[B2GP-PLYP-D3(BJ)//ωB97X-D3(BJ)] gaseous CoCl2(C2H4)⁺, quintet, cation of: dichloro(ethylene)cobalt (remark: the triplet is spin-contaminated, so the true gap may differ much; a ground state's spin is unsure): relative electronic energy of the triplet (quintet = 0) = 0.28 eV
[r2SCAN-D4//ωB97X-D3(BJ)] gaseous OsI3⁻, quintet, anion of: osmium triiodide: relative electronic energy of the triplet (quintet = 0) = 0.52 eV